At the r²SCAN+rVV10 level, P42/mnm IrO2(100) on P2/c YTaO4(001) (remark: this method failed a lab check: work of separation) shows an interfacial work of separation of 2.64 J/m2.

At the r²SCAN level, the (011) surface plane of orthorhombic CoNi (Pmma, No. 51) shows a workfunction of 4.77 eV.